DFT results

Hf2Ti2S4TeSe3, atomically thin sheet, uniaxially strained by -0.75% along a shortest lattice vector
functional: DFT (LDA)
remark: doubtful
work function: 5.60 eV